Relaxed structures from a DFT study of these cases:
- an O vacancy with added 2 F near the interface of Al2O3 on In0.5Ga0.5As(110)
- an O vacancy near the interface of Al2O3 on In0.5Ga0.5As(110)

They can include metastable forms and reference structures, such as a clean host or a free molecule. Learned potentials proposed many of the starting structures, and made any amorphous part.

A periodic cell (Al60As54F2Ga30H4In24O89), relaxed in r2SCAN:
263
Lattice="11.849 0 0 0 12.4576 0 0.4713 -0.3127 30.4117" pbc="T T T"
As 1.676 4.147 0.094
As 1.626 8.256 0.15
As 7.339 8.255 0.154
As 1.656 0.01 0.267
As 7.788 4.131 0.401
Ga 3.1 6.226 0.446
Ga 9.041 1.884 0.633
Ga 8.868 6.438 0.639
Ga 8.918 10.007 0.72
Ga 2.752 10.318 0.75
Ga 2.801 2.125 0.804
As 7.703 12.27 0.779
H 8.519 12.283 2.056
In 0.225 4.162 2.298
In 0.266 8.255 2.397
In 6.045 8.253 2.436
In 0.171 12.398 2.441
In 6.106 4.21 2.468
As 10.432 6.229 2.518
As 10.483 2.067 2.591
As 4.455 2.163 2.597
As 4.424 6.209 2.55
As 4.4 10.304 2.563
As 10.445 10.281 2.613
In 5.838 -0.015 2.675
As 1.684 4.187 4.529
As 7.636 8.312 4.54
As 1.719 0.012 4.58
As 7.607 0.018 4.639
Ga 9.002 2.094 4.613
As 7.662 4.179 4.582
Ga 3.113 6.225 4.624
Ga 9.037 6.255 4.586
As 1.732 8.29 4.581
Ga 3.059 10.38 4.639
Ga 8.995 10.386 4.627
Ga 3.053 2.125 4.656
In 0.11 4.195 6.627
In 0.109 8.349 6.637
In 6.049 8.338 6.633
In 0.116 0.056 6.653
In 6.042 0.057 6.741
As 4.438 2.131 6.715
As 10.358 2.121 6.688
In 6.058 4.196 6.671
As 4.452 6.262 6.691
As 10.367 6.273 6.662
As 4.46 10.424 6.664
As 10.366 10.435 6.678
As 1.706 0.083 8.739
As 1.694 4.23 8.731
Ga 3.063 6.306 8.734
Ga 9.003 6.304 8.726
As 1.704 8.388 8.72
As 7.645 8.381 8.715
Ga 3.071 10.463 8.702
Ga 9.002 10.465 8.742
As 7.643 0.087 8.809
Ga 3.063 2.165 8.783
Ga 9.003 2.162 8.774
As 7.634 4.229 8.768
As 4.459 10.501 10.729
In 11.963 0.126 10.825
In 11.976 4.244 10.838
As 4.434 6.329 10.788
As 10.387 6.33 10.776
In 6.027 8.405 10.776
In 11.977 8.42 10.82
As 10.364 10.494 10.802
In 6.028 0.135 10.882
As 4.419 2.193 10.874
As 10.354 2.192 10.86
In 6.035 4.256 10.858
Ga 9.002 6.362 12.812
Ga 8.918 10.529 12.804
Ga 3.111 10.556 12.774
As 1.714 0.14 12.905
Ga 8.972 2.226 12.936
As 1.727 4.288 12.927
Ga 3.087 6.359 12.851
As 7.608 8.411 12.86
As 1.751 8.473 12.877
As 7.597 0.172 12.982
Ga 3.104 2.217 12.991
As 7.611 4.303 12.96
As 4.565 10.643 14.738
As 10.453 6.445 14.804
In 11.832 0.117 14.886
In 5.892 8.433 14.855
As 10.243 10.511 14.859
As 10.407 2.27 14.994
In 12.001 4.313 15.024
As 4.375 6.319 14.95
In 11.998 8.558 14.964
As 4.468 2.263 15.135
In 6.107 4.322 15.15
In 6.189 0.256 15.244
Ga 8.548 10.671 16.621
Ga 2.639 6.532 16.711
Ga 8.951 6.679 16.692
Ga 3.138 10.476 16.679
As 1.638 0.002 16.88
Ga 2.803 2.118 16.995
As 8.034 4.374 17.03
As 7.347 8.511 17.042
As 1.525 8.653 17.13
As 1.478 4.352 17.286
Ga 9.596 2.124 17.352
As 7.735 0.341 17.481
H 4.152 10.659 17.887
F 10.313 7.646 17.954
H 7.161 4.611 18.244
O 3.548 6.575 18.39
F 10.478 10.064 18.394
O 10.892 2.865 18.613
O 3.417 1.415 18.84
O 10.558 0.492 19.039
O 4.9 4.016 19.198
Al 11.453 4.505 19.241
Al 2.154 0.095 19.254
O 9.918 5.236 19.279
Al 9.785 8.593 19.346
Al 11.003 11.384 19.412
Al 3.67 5.21 19.495
Al 3.835 7.781 19.635
O 5.14 8.966 19.596
O 8.498 7.401 19.731
Al 7.021 8.45 19.652
O 8.305 9.712 19.699
O 0.848 11.139 19.686
Al 11.312 1.771 19.994
Al 3.972 2.607 19.993
O 6.38 11.395 20.08
O 3.239 11.231 20.249
O 1.201 1.264 20.318
O 5.985 2.188 20.349
O 2.66 3.953 20.266
O 0.769 5.737 20.335
Al 8.852 5.881 20.404
O 2.273 8.341 20.366
Al 4.889 10.56 20.364
Al 6.144 3.906 20.465
O 4.441 6.428 20.603
O 11.165 8.466 20.598
Al 1.901 10.083 20.552
Al 6.399 0.563 20.714
O 7.218 5.266 20.736
Al 8.253 11.061 20.8
O 11.441 3.631 20.938
Al 0.748 7.384 20.905
O 10.137 10.918 20.894
O 8.121 0.42 21.084
O 6.636 7.894 21.422
Al 1.443 4.437 21.502
O 10.756 1.178 21.712
O 3.598 2.005 21.658
Al 5.874 6.238 21.659
Al 1.925 1.645 21.874
O 5.261 4.321 21.943
O 9.761 5.855 21.991
Al 11.09 9.878 21.976
O 5.349 0.339 22.072
O 1.118 9.874 22.13
O 4.979 10.138 22.135
Al 9.075 1.315 22.203
Al 10.31 4.145 22.27
O 7.778 10.382 22.419
O 8.843 3.065 22.555
Al 6.441 9.19 22.591
O 1.27 3.016 22.703
O 2.474 5.332 22.703
O 0.503 7.047 22.704
O 1.455 0.341 22.997
Al 4.862 1.934 22.977
Al 11.508 0.326 23.088
Al 10.579 7.081 23.062
O 5.145 6.44 23.229
O 10.36 8.809 23.189
Al 4.165 4.909 23.322
Al 4.791 11.569 23.257
O 11.038 11.159 23.36
O 8.958 0.371 23.7
Al 1.924 9.588 23.699
O 11.206 4.31 23.758
O 2.857 8.101 23.805
O 6.502 1.952 23.873
Al 1.893 6.542 23.908
Al 7.984 11.311 23.955
O 4.123 0.657 24.124
O 4.246 3.322 24.095
Al 7.704 3.251 24.066
O 3.171 10.826 24.134
O 6.086 8.637 24.202
O 6.289 11.64 24.227
O 11.218 1.446 24.412
Al 0.531 2.864 24.386
Al 4.474 7.539 24.424
Al 2.392 0.404 24.526
O 7.092 4.73 24.582
Al 10.708 9.947 24.628
O 10.13 6.639 24.687
O 3.49 5.935 24.904
O 0.682 9.567 24.924
O 8.856 10.199 24.987
O 2.085 2.058 25.079
Al 6.114 0.689 25.22
Al 9.549 1.187 25.237
O 8.884 2.837 25.336
Al 11.238 5.235 25.31
O 0.875 6.327 25.415
Al 3.697 2.674 25.629
O 12.106 3.74 25.919
Al 6.521 8.41 25.918
O 7.774 0.422 25.957
Al 3.298 10.854 25.986
O 7.512 6.932 26.097
O 2.048 12.098 26.077
Al 6.875 5.215 26.22
Al 9.261 6.935 26.204
O 4.793 8.04 26.154
O 5.07 1.696 26.33
O 4.896 11.235 26.329
O 10.765 10.21 26.404
Al 3.752 5.504 26.622
O 2.99 3.88 26.782
O 10.175 5.534 26.798
Al 0.646 9.842 26.791
Al 8.969 9.997 26.809
O 10.102 1.33 26.901
O 5.363 5.269 26.947
O 2.497 9.553 26.855
O 7.129 9.704 26.95
Al 9.003 2.964 27.152
Al 1.175 6.732 27.16
Al 1.331 3.576 27.331
O 9.437 8.276 27.326
O 7.727 4.212 27.445
O 2.895 6.836 27.468
O 12.135 8.18 27.611
Al 3.731 8.441 27.567
Al 7.929 0.256 27.727
Al 5.743 10.607 27.717
Al 1.767 0.216 27.842
O 0.95 1.874 27.868
O 0.727 5.197 27.978
O 0.497 11.355 27.985
O 9.07 11.378 27.986
Al 4.989 1.109 28.075
O 3.412 0.489 28.217
O 6.288 -0.227 28.276
Al 11.092 1.763 28.27
O 8.038 1.909 28.272
O 10.403 3.411 28.351
Al 10.847 5.117 28.385
O 4.739 9.451 28.543
Al 10.659 8.174 28.648
Al 6.942 3.247 28.823
Al 10.72 11.397 28.789
O 5.429 2.479 29.025
O 10.5 6.525 29.377
O 10.688 0.617 29.523
O 10.578 9.738 29.509
H 4.657 5.924 29.721

A periodic cell (Al60As54F2Ga30H4In24O89), relaxed in r2SCAN:
263
Lattice="11.849 0 0 0 12.4576 0 0.4713 -0.3127 30.4117" pbc="T T T"
As 1.672 4.169 0.105
As 1.624 8.282 0.158
As 7.343 8.274 0.157
As 1.647 0.037 0.282
As 7.794 4.15 0.416
Ga 3.096 6.249 0.457
Ga 9.047 1.903 0.644
Ga 8.872 6.458 0.646
Ga 8.923 10.026 0.724
Ga 2.796 2.15 0.821
Ga 2.743 10.347 0.764
As 7.71 12.289 0.788
H 8.524 12.301 2.066
In 0.224 4.184 2.31
In 0.267 8.276 2.407
In 6.045 8.273 2.44
In 6.105 4.23 2.479
As 10.433 6.25 2.526
In 0.167 12.418 2.457
As 10.485 2.087 2.601
As 4.455 2.182 2.607
As 4.423 6.23 2.556
As 4.399 10.324 2.569
As 10.444 10.3 2.622
In 5.838 0.005 2.679
As 1.685 4.207 4.538
As 7.634 8.331 4.546
As 1.72 0.03 4.59
As 7.605 0.037 4.644
Ga 9 2.113 4.618
As 7.661 4.199 4.59
Ga 3.114 6.245 4.63
Ga 9.036 6.275 4.594
As 1.732 8.309 4.589
Ga 3.06 10.398 4.646
Ga 8.993 10.405 4.634
Ga 3.053 2.144 4.666
In 0.11 4.214 6.635
In 0.107 8.368 6.644
In 6.049 8.356 6.639
In 0.116 0.072 6.662
In 6.039 0.075 6.746
As 4.437 2.149 6.723
As 10.358 2.138 6.688
In 6.055 4.214 6.677
As 4.451 6.28 6.696
As 10.366 6.291 6.67
As 4.459 10.441 6.67
As 10.365 10.453 6.684
As 1.706 0.098 8.747
As 1.694 4.247 8.738
Ga 3.061 6.324 8.738
Ga 9.002 6.32 8.734
As 1.701 8.405 8.727
As 7.645 8.398 8.721
Ga 3.071 10.478 8.708
Ga 9.001 10.482 8.748
As 7.641 0.104 8.811
Ga 3.062 2.181 8.791
Ga 9.001 2.178 8.77
As 7.634 4.245 8.771
As 4.459 10.514 10.733
In 11.961 0.139 10.832
As 10.355 2.206 10.846
In 11.974 4.26 10.845
As 4.433 6.346 10.787
As 10.384 6.345 10.785
In 6.029 8.419 10.784
In 11.973 8.435 10.828
As 10.361 10.509 10.808
In 6.027 0.148 10.884
As 4.418 2.206 10.881
In 6.031 4.272 10.857
Ga 3.081 6.374 12.845
Ga 9.005 6.375 12.826
Ga 8.919 10.543 12.814
Ga 3.11 10.566 12.777
As 1.712 0.149 12.912
Ga 8.973 2.239 12.914
As 1.727 4.301 12.931
As 7.61 8.423 12.87
As 1.746 8.487 12.886
As 7.598 0.186 12.981
Ga 3.099 2.227 12.996
As 7.609 4.315 12.955
As 4.564 10.654 14.739
As 10.463 6.452 14.818
In 11.833 0.125 14.897
As 10.415 2.284 14.949
As 4.37 6.331 14.939
In 5.891 8.444 14.863
As 10.241 10.522 14.873
In 12.016 4.323 15.04
In 11.997 8.572 14.979
As 4.456 2.265 15.142
In 6.086 4.325 15.128
In 6.188 0.266 15.242
Ga 8.541 10.684 16.635
Ga 2.645 6.54 16.707
Ga 8.975 6.681 16.719
Ga 3.148 10.494 16.688
As 1.635 0.011 16.899
Ga 2.801 2.127 17.018
As 8.017 4.384 16.995
As 7.352 8.509 17.043
As 1.54 8.664 17.142
Ga 9.546 2.184 17.268
As 1.488 4.357 17.312
As 7.73 0.366 17.469
F 10.319 7.712 17.932
H 4.171 10.681 17.885
H 7.171 4.582 18.231
O 3.598 6.582 18.363
F 10.502 10.094 18.412
O 10.885 2.838 18.502
O 3.419 1.421 18.877
O 10.471 0.489 19.101
O 4.99 3.993 19.193
Al 11.398 4.442 19.229
O 9.954 5.332 19.162
Al 2.133 0.113 19.276
Al 3.782 5.211 19.441
Al 9.803 8.624 19.35
Al 10.995 11.406 19.452
Al 3.85 7.781 19.625
Al 7.036 8.468 19.643
O 5.146 8.972 19.588
O 8.523 7.433 19.74
O 8.31 9.741 19.68
O 0.841 11.156 19.721
Al 11.22 1.797 19.996
Al 4.022 2.604 20.017
O 6.376 11.393 20.09
O 3.23 11.215 20.246
O 1.151 1.304 20.297
O 2.758 4 20.256
O 5.974 2.182 20.428
O 0.733 5.652 20.431
Al 8.902 5.896 20.357
O 2.272 8.306 20.365
Al 4.884 10.557 20.365
Al 6.202 3.901 20.496
Al 1.897 10.062 20.545
O 4.497 6.431 20.572
O 11.189 8.447 20.606
O 7.275 5.267 20.711
Al 6.383 0.544 20.752
Al 8.262 11.06 20.815
O 11.138 3.515 20.852
Al 0.75 7.345 20.916
O 10.14 10.887 20.921
O 8.099 0.41 21.13
O 6.66 7.908 21.412
Al 1.632 4.514 21.53
Al 5.916 6.251 21.648
O 10.728 1.136 21.746
O 3.568 2.039 21.687
Al 1.877 1.69 21.845
O 5.332 4.368 21.962
O 9.778 5.851 21.965
Al 11.114 9.866 21.993
O 5.279 0.313 22.066
O 1.14 9.865 22.14
O 4.973 10.114 22.133
Al 9.057 1.308 22.244
Al 10.252 4.119 22.279
O 7.788 10.375 22.426
O 8.783 3.049 22.609
O 1.212 3.103 22.619
Al 6.45 9.19 22.59
O 2.586 5.376 22.741
O 0.534 7.031 22.724
O 1.438 0.394 22.994
Al 4.844 1.903 22.998
Al 11.49 0.322 23.11
Al 10.597 7.066 23.055
O 5.192 6.49 23.223
O 10.382 8.794 23.198
Al 4.768 11.538 23.255
Al 4.272 4.938 23.372
O 11.062 11.146 23.382
O 8.961 0.351 23.737
Al 1.934 9.587 23.716
O 11.162 4.307 23.765
O 2.881 8.111 23.832
O 6.47 1.896 23.895
Al 1.935 6.557 23.934
Al 7.976 11.299 23.972
Al 7.636 3.218 24.111
O 4.265 3.328 24.093
O 3.18 10.823 24.145
O 4.116 0.646 24.158
O 6.112 8.659 24.214
O 6.274 11.608 24.206
O 11.211 1.464 24.423
Al 0.5 2.899 24.36
Al 4.509 7.568 24.433
Al 2.373 0.455 24.519
O 6.985 4.685 24.639
Al 10.713 9.935 24.639
O 10.132 6.64 24.684
O 3.563 5.954 24.937
O 0.689 9.557 24.939
O 2.08 2.12 25.028
O 8.857 10.179 24.993
Al 6.033 0.607 25.27
Al 9.534 1.193 25.254
Al 11.237 5.248 25.31
O 8.848 2.834 25.363
O 0.896 6.327 25.419
Al 3.697 2.703 25.628
O 12.105 3.758 25.912
Al 6.542 8.431 25.929
O 7.732 0.394 25.978
Al 3.32 10.917 25.992
O 7.518 6.938 26.096
O 2.055 12.15 26.072
Al 9.267 6.949 26.205
O 4.811 8.086 26.163
Al 6.86 5.229 26.27
O 4.926 11.348 26.321
O 5.044 1.72 26.354
O 10.772 10.233 26.409
Al 3.774 5.531 26.663
O 2.995 3.907 26.783
O 10.184 5.555 26.803
Al 0.656 9.864 26.795
Al 8.976 10.017 26.818
O 10.09 1.336 26.915
O 2.516 9.61 26.855
O 7.131 9.735 26.959
O 5.375 5.325 27.053
Al 8.993 2.975 27.171
Al 1.181 6.749 27.163
Al 1.331 3.598 27.321
O 9.443 8.292 27.326
O 7.735 4.233 27.477
O 2.898 6.875 27.471
O 12.145 8.2 27.611
Al 3.734 8.48 27.564
Al 7.925 0.271 27.744
Al 5.751 10.653 27.717
Al 1.768 0.238 27.853
O 0.954 1.896 27.86
O 0.732 5.213 27.98
O 0.504 11.376 27.986
O 9.074 11.394 27.999
Al 4.98 1.137 28.099
O 3.413 0.485 28.238
O 6.286 -0.199 28.312
Al 11.096 1.779 28.271
O 8.031 1.925 28.289
O 10.407 3.426 28.351
Al 10.851 5.133 28.39
O 4.732 9.509 28.527
Al 10.667 8.191 28.65
Al 6.94 3.266 28.849
Al 10.727 11.416 28.796
O 5.423 2.505 29.05
O 10.507 6.543 29.379
O 10.699 0.635 29.528
O 10.587 9.755 29.512
H 4.649 5.951 29.731

A periodic cell (Al60As54F2Ga30H4In24O89), relaxed in r2SCAN:
263
Lattice="11.849 0 0 0 12.4576 0 0.4713 -0.3127 30.4117" pbc="T T T"
As 1.642 4.114 0.113
As 7.343 8.238 0.144
As 1.589 8.232 0.17
As 1.595 12.434 0.304
As 7.8 4.096 0.399
Ga 3.062 6.199 0.463
Ga 9.057 1.858 0.631
Ga 8.867 6.418 0.638
Ga 8.916 10.001 0.72
Ga 2.741 2.083 0.838
Ga 2.709 10.3 0.77
As 7.707 12.255 0.785
H 8.504 12.27 2.074
In 0.198 4.139 2.318
In 6.084 4.18 2.449
In 0.239 8.235 2.416
In 6.03 8.231 2.422
As 4.407 6.186 2.549
As 10.411 6.207 2.524
In 0.139 12.366 2.484
As 10.465 2.042 2.607
As 4.428 2.136 2.598
As 4.38 10.279 2.559
As 10.415 10.254 2.635
In 5.816 12.42 2.664
As 1.666 4.169 4.538
As 7.599 8.291 4.542
As 1.701 -0.009 4.601
As 7.572 -0.001 4.64
Ga 8.966 2.075 4.61
As 7.626 4.16 4.572
Ga 3.095 6.207 4.624
Ga 9.001 6.235 4.573
As 1.714 8.272 4.586
Ga 3.042 10.361 4.639
Ga 8.956 10.365 4.635
Ga 3.031 2.104 4.663
In 11.931 4.18 6.628
As 10.34 6.258 6.632
In 6.016 8.324 6.637
In 11.927 8.338 6.631
In 6.011 0.043 6.744
In 11.932 0.038 6.661
As 4.405 2.114 6.724
As 10.329 2.106 6.677
In 6.021 4.178 6.658
As 4.422 6.247 6.694
As 4.431 10.411 6.667
As 10.332 10.419 6.681
As 1.665 0.07 8.748
As 1.659 4.219 8.736
As 7.602 4.217 8.746
Ga 3.024 6.298 8.73
Ga 8.966 6.294 8.675
As 1.668 8.38 8.714
As 7.611 8.372 8.718
Ga 3.035 10.455 8.698
Ga 8.968 10.455 8.743
As 7.611 0.079 8.81
Ga 3.023 2.15 8.788
Ga 8.972 2.152 8.756
As 10.354 6.321 10.701
As 4.425 10.503 10.72
In 11.926 0.117 10.838
As 10.317 2.184 10.838
In 5.983 4.241 10.819
In 11.943 4.236 10.847
As 4.403 6.327 10.773
In 5.987 8.408 10.781
In 11.935 8.419 10.809
As 10.319 10.489 10.808
In 5.998 0.132 10.886
As 4.375 2.179 10.878
Ga 8.928 6.351 12.684
Ga 3.06 6.368 12.834
Ga 8.865 10.527 12.807
Ga 3.085 10.562 12.768
As 1.681 0.143 12.915
Ga 8.924 2.214 12.896
As 1.705 4.296 12.935
As 7.554 4.289 12.915
As 7.549 8.406 12.879
As 1.727 8.479 12.852
As 7.539 0.167 13.005
Ga 3.072 2.215 13.008
As 10.414 6.432 14.608
As 10.233 10.512 14.841
As 4.506 10.65 14.754
In 11.805 0.127 14.904
As 10.385 2.289 14.915
As 4.323 6.339 14.949
In 5.854 8.46 14.922
In 11.954 8.534 14.917
In 11.969 4.33 15.029
In 6.025 4.326 15.084
As 4.407 2.256 15.177
In 6.146 0.252 15.304
Ga 8.86 6.725 16.412
Ga 8.57 10.706 16.613
Ga 2.585 6.494 16.722
Ga 3.051 10.443 16.675
As 1.59 -0.015 16.912
As 7.993 4.45 16.93
Ga 2.74 2.115 17.069
As 1.449 8.602 17.109
As 7.384 8.562 17.087
Ga 9.466 2.23 17.206
As 1.385 4.346 17.34
As 7.757 0.362 17.5
F 10.435 7.526 17.486
H 4.04 10.524 17.88
H 7.169 4.733 18.161
O 3.595 6.557 18.341
F 10.372 9.766 18.533
O 10.67 2.927 18.576
O 3.321 1.49 18.871
O 10.501 0.377 19.065
O 5.093 3.995 19.159
Al 10.359 7.919 19.159
Al 2.103 0.064 19.293
Al 11.352 4.524 19.338
Al 3.879 5.203 19.411
O 10.26 5.929 19.395
Al 10.919 11.234 19.374
O 5.127 8.978 19.516
O 5.547 12.066 19.465
Al 3.89 7.772 19.59
Al 7.032 8.617 19.707
O 0.759 11.033 19.695
O 8.709 7.821 19.835
Al 11.115 1.754 19.973
Al 4.116 2.579 19.999
O 7.336 10.242 20.121
Al 4.907 10.655 20.157
O 3.137 11.182 20.242
O 1.074 1.273 20.292
O 2.887 3.999 20.254
O 2.347 8.249 20.39
O 6.034 2.265 20.533
Al 6.287 3.971 20.489
O 0.836 5.573 20.524
Al 8.903 6.192 20.497
O 4.563 6.435 20.532
Al 1.878 9.991 20.515
Al 6.311 0.555 20.62
O 7.354 5.376 20.604
O 11.413 8.3 20.592
O 10.944 3.56 20.863
O 10.127 10.713 20.893
Al 0.933 7.252 21.038
O 8.013 0.329 21.158
Al 8.416 11.028 21.15
O 6.729 7.901 21.436
Al 1.805 4.489 21.554
O 10.611 1.113 21.707
O 3.595 2.013 21.665
Al 5.941 6.301 21.652
Al 1.897 1.674 21.786
O 5.475 4.464 21.974
Al 11.181 9.799 21.98
O 5.076 10.176 21.978
O 5.363 0.324 22.073
O 9.727 5.912 22.082
O 1.169 9.804 22.14
Al 8.943 1.303 22.267
Al 10.169 4.147 22.332
O 1.225 3.103 22.55
Al 6.53 9.276 22.56
O 8.716 3.052 22.658
O 7.908 10.413 22.707
O 2.694 5.357 22.786
O 0.611 6.979 22.815
O 1.444 0.39 22.944
Al 11.488 0.316 23.019
Al 4.893 1.852 22.979
Al 10.674 7.056 23.129
Al 4.774 11.512 23.149
O 5.226 6.531 23.228
O 10.435 8.773 23.199
O 11.076 11.14 23.341
Al 4.403 4.945 23.414
Al 1.954 9.555 23.715
O 8.995 0.392 23.804
O 11.166 4.32 23.773
O 2.91 8.09 23.867
O 6.463 1.831 23.954
Al 2.023 6.512 24.003
O 4.111 0.622 24.141
O 4.312 3.307 24.056
O 3.212 10.782 24.101
Al 7.573 3.174 24.168
O 6.122 8.691 24.186
O 6.176 11.527 24.209
O 11.306 1.498 24.332
Al 0.559 2.943 24.303
Al 7.922 11.407 24.277
Al 4.561 7.607 24.431
Al 2.367 0.471 24.478
Al 10.714 9.949 24.641
O 6.895 4.635 24.699
O 10.202 6.661 24.753
O 0.703 9.569 24.932
O 2.105 2.144 24.975
O 3.649 5.944 24.974
O 8.886 10.156 25.079
Al 9.735 1.304 25.173
Al 5.861 0.472 25.308
Al 11.272 5.24 25.343
O 8.856 2.826 25.369
O 0.958 6.284 25.463
Al 3.719 2.708 25.594
O 7.595 0.151 25.94
O 12.133 3.734 25.896
Al 6.585 8.451 25.895
Al 3.33 10.903 25.936
O 2.085 12.16 26.036
O 7.549 6.935 26.081
O 4.854 8.105 26.164
Al 6.865 5.24 26.315
Al 9.296 6.934 26.251
O 4.989 1.691 26.375
O 10.805 10.189 26.438
O 4.911 11.385 26.352
Al 3.821 5.523 26.701
O 3.023 3.902 26.769
O 10.199 5.517 26.828
O 2.542 9.602 26.825
Al 0.681 9.833 26.791
O 10.133 1.309 26.864
Al 9.008 9.977 26.875
O 7.136 9.722 26.988
Al 9.002 2.956 27.167
O 5.41 5.351 27.154
Al 1.218 6.72 27.204
Al 1.36 3.575 27.305
O 9.461 8.259 27.389
O 7.76 4.222 27.487
O 2.934 6.871 27.491
O 12.178 8.173 27.625
Al 3.761 8.478 27.551
Al 7.89 0.202 27.692
Al 5.746 10.64 27.738
Al 1.787 0.219 27.818
O 0.974 1.873 27.828
O 0.754 5.174 27.991
O 0.534 11.363 27.971
O 9.092 11.383 28.011
Al 4.963 1.116 28.125
Al 11.118 1.748 28.248
O 8.01 1.873 28.195
O 3.402 0.455 28.298
O 10.415 3.385 28.344
O 6.272 -0.221 28.352
Al 10.873 5.093 28.411
O 4.719 9.507 28.544
Al 10.714 8.164 28.686
Al 6.949 3.227 28.829
Al 10.754 11.394 28.789
O 5.428 2.491 29.05
O 10.54 6.507 29.399
O 10.712 0.618 29.509
O 10.612 9.74 29.523
H 4.609 5.901 29.734
